Formula, Space group, Theory, Remark, Heat of formation [eV atom⁻¹]
tetragonal MgCd₃O₄, "I4/mmm, no. 139", DFT-LDA, -, -1.76
orthorhombic KNa₂As, "Pmmn, no. 59", DFT (PBEsol), -, -0.36
Ag2HgGeS2Te2, Fmm2, hybrid DFT (HSE06), -, -0.22
CaSnS2, P4/mmm, RPA@r²SCAN, -, -1.49
tetragonal ZrInAl₂, "P4/mmm, no. 123", DFT (PBEsol), -, -0.35
tetragonal TaHf₂W₃, "P4/mmm, no. 123", DFT (PBEsol), -, 0.10
tetragonal In₂Al₃As₅, "I4̄m2, no. 119", PET-OMAD-S (machine-learned potential), -, -0.33
Cs2AgCl, R3m, revTPSS, doubtful: it includes the strain energy of another functional's geometry, -0.81
monoclinic ZnCd₃S₂Se₂, "Cm, no. 8", optB86b-vdW, doubtful: it includes the strain energy of another functional's geometry, -0.65
Sc3NbN4, Cmmm, DFT (PBEsol), -, -1.93
MoGeAs, P4/nmm, DFT-LDA, doubtful: it includes the strain energy of another functional's geometry, -0.11
tetragonal LaGaAl₃, "I4mm, no. 107", PBEsol+D3(BJ), -, -0.42